Simulation summary

At the HSE level, the (010) surface of NbV2C (space group Cmcm) (4.4 Å film) (remark: doubtful: it includes the strain energy of another functional's geometry) shows a surface energy of 3.18 J/m².
At the PET-OMat-S (machine-learned potential) level, the (001) surface of NpAs (space group Fm-3m) (11.4 Å film) shows a surface energy of 0.77 J/m².
At the HSEsol level, the (100) facet of intermetallic Ag₄Cu (space group Cmcm, no. 63) (thickness t = 5.9 Å) (remark: doubtful: it includes the strain energy of another functional's geometry) shows a surface energy of 1.12 J/m².
At the BEEF-vdW level, the (001) surface of ScGa2AlO6 (space group C2/c) (5.2 Å film) (remark: doubtful: it includes the strain energy of another functional's geometry) shows a surface energy of 0.98 J/m².
At the r²SCAN level, the (110) surface of Ba2Sr8Mg (space group C2/m) (18.2 Å film) shows a surface energy of 0.40 J/m².
According to HSE, the (11-20) surface of HfPo (space group P63/mmc) (3.7 Å film) (remark: doubtful: it includes the strain energy of another functional's geometry) has a surface energy of 0.66 J/m².
At the r²SCAN level, the (100) surface of FeCo5Ni2 (space group I4/mmm) (6.9 Å film) shows a surface energy of 2.44 J/m².
At the r2SCAN+D3(BJ)-ATM level, the (001) surface of Sr2ZnO3 (space group C2/c) (5.9 Å film) shows a surface energy of 1.26 J/m².
At the MACE-MPA-0 (machine-learned potential) level, the (100) facet of Ba₄SbTe₂Br (space group I4/mmm, no. 139) (thickness t = 10.3 Å) shows a surface energy of 0.24 J/m².
According to GGA-PBEsol, the (112̄0) facet of intermetallic FeCo₃ (space group R3̄m, no. 166) (thickness t = 3.7 Å) has a surface energy of 2.84 J/m².
At the GGA-PBEsol level, the (100) facet of strontium niobium oxide (Sr₂NbO₄) (space group I4/mmm, no. 139) (thickness t = 6.0 Å) shows a surface energy of 1.07 J/m².
According to GGA-PBEsol, the (100) facet of barium europium nickel oxide (BaEu₂NiO₅) (space group Immm, no. 71) (thickness t = 3.8 Å) has a surface energy of 0.92 J/m².
At the vdW-DF3-opt2 level, the (101) surface of ScZr4In5 (space group P4/mmm) (9.3 Å film) (remark: doubtful: it includes the strain energy of another functional's geometry) shows a surface energy of 1.60 J/m².
At the PET-OMat-S (machine-learned potential) level, the (101̄1) facet of intermetallic Rh₂Ni₃ (space group R3̄m, no. 166) (thickness t = 8.9 Å) shows a surface energy of 2.17 J/m².
At the r²SCAN level, the (101̄0) facet of intermetallic Y₃IrAu₂In₃ (space group P6̄2m, no. 189) (thickness t = 13.2 Å) shows a surface energy of 1.32 J/m².
According to r²SCAN, the (11-20) surface of NiCo2Ge2 (space group P-6m2) (7.7 Å film) (remark: not the ground state) has a surface energy of 1.44 J/m².
At the PET-OMat-S (machine-learned potential) level, the (101) surface of CaCu4Zn2 (space group I4/mmm) (3.9 Å film) shows a surface energy of 1.22 J/m².
At the MACE-MPA-0 (machine-learned potential) level, the (001) facet of titanium niobium silicide (TiNbSi₄) (space group C2/m, no. 12) (thickness t = 14.3 Å) shows a surface energy of 1.90 J/m².
At the r2SCAN+D3(BJ)-ATM level, the (112̄0) facet of rubidium scandium telluride (RbScTe₂) (space group R3̄m, no. 166) (thickness t = 4.3 Å) shows a surface energy of 0.32 J/m².
According to PET-OMat-S (machine-learned potential), the (110) facet of Cs₂SeCl₆ (space group Fm3̄m, no. 225) (thickness t = 7.3 Å) has a surface energy of 0.07 J/m².
At the r2SCAN-L level, the (110) surface of BaSiF6 (space group Fm-3m) (9.0 Å film) (remark: doubtful: it includes the strain energy of another functional's geometry) shows a surface energy of 0.54 J/m².
At the MACE-MPA-0 (machine-learned potential) level, the (010) facet of zirconium cobalt sulfide (Zr₂CoS₄) (space group Cm, no. 8) (thickness t = 8.9 Å) shows a surface energy of 0.86 J/m².
According to r²SCAN, the (112̄0) facet of cadmium mercury telluride (Cd₃HgTe₄) (space group P3m1, no. 156) (thickness t = 9.2 Å) has a surface energy of 0.20 J/m².
At the GGA-PBEsol level, the (110) facet of intermetallic VIr₃In₂ (space group P4/mmm, no. 123) (thickness t = 4.1 Å) shows a surface energy of 1.89 J/m².
As measured, SiC (hexagonal, P63mc) has a mean surface energy of 3 J/m². According to non-SCC DFTB (tight binding), the (010) facet of SiC (space group Amm2, no. 38) (thickness t = 9.4 Å) has a surface energy of 2.07 J/m².
At the DFT-LDA level, the (100) facet of intermetallic Mg₇InSn₂ (space group I4/mmm, no. 139) (thickness t = 9.6 Å) (remark: doubtful: it includes the strain energy of another functional's geometry) shows a surface energy of 0.66 J/m².
According to r2SCAN+D4, the (010) facet of zinc oxide (ZnO) (space group Pbca, no. 61) (thickness t = 9.6 Å) has a surface energy of 1.08 J/m².
At the GGA-PBEsol level, the (101̄0) facet of intermetallic HfZr₂ (space group P6/mmm, no. 191) (thickness t = 8.6 Å) shows a surface energy of 2.14 J/m².
At the r²SCAN level, the (110) facet of intermetallic Sc₃CoIn₂ (space group P4/mmm, no. 123) (thickness t = 9.0 Å) shows a surface energy of 1.32 J/m².
According to r²SCAN, the (110) facet of gold indium antimonide (AuInSb) (space group F4̄3m, no. 216) (thickness t = 11.8 Å) has a surface energy of 0.38 J/m².
At the HSE level, the (001) facet of intermetallic CaMg₄Ag₂ (space group P4₂/mnm, no. 136) (thickness t = 11.3 Å) (remark: doubtful: it includes the strain energy of another functional's geometry) shows a surface energy of 0.80 J/m².
According to HISS, the (001) facet of scandium zirconium telluride (ScZrTe) (space group P4/nmm, no. 129) (thickness t = 7.9 Å) (remark: doubtful: it includes the strain energy of another functional's geometry) has a surface energy of 1.22 J/m².